{"formula": "SnHfS₂Se₂", "sg": "Pm", "case": "free-standing 2D crystal, 2-layer", "xc": "PET-OMat-S+D3(BJ) (machine-learned potential)", "cleavage energy [J m⁻²]": 0.37}
{"formula": "Pt₃Se₄Te₂", "sg": "P3m1", "case": "free-standing 2D crystal, 1L nanosheet", "xc": "PBE+D3(BJ)", "cleavage energy [J m⁻²]": 0.84}
{"formula": "2H-WSSe", "case": "free-standing 2D crystal, 4-layer", "xc": "PBE+D3(BJ)", "cleavage energy [J m⁻²]": 0.68}
{"formula": "In₃Se₂S", "sg": "Cm", "case": "free-standing 2D crystal, 1L nanosheet", "xc": "r2SCAN+D3(BJ)", "cleavage energy [J m⁻²]": 0.26}
{"formula": "bismuth sulfide", "sg": "R3̄m", "case": "free-standing 2D crystal, 3-layer", "xc": "rev-vdW-DF2", "cleavage energy [J m⁻²]": 0.30}
{"formula": "InTe", "sg": "P63/mmc", "case": "sheet, 2 layers", "xc": "DFT-LDA", "cleavage energy [J m⁻²]": 0.17}
{"formula": "alpha-PbO", "sg": "P4/nmm", "case": "sheet, 3 layers", "xc": "rev-vdW-DF2", "cleavage energy [J m⁻²]": 0.29}
{"formula": "Sn₄TiS₁₀", "sg": "C2/m", "case": "free-standing 2D crystal, 1L nanosheet", "xc": "DFT-LDA", "cleavage energy [J m⁻²]": 0.25}